Q: What does hybrid DFT (HSE06) give for Ag₂InSbSe₄ (space group I4̄m2, No. 119) (+0.5% biaxial strain in the (001) plane)?
A: The calculated band gap E_g is 0.00 eV.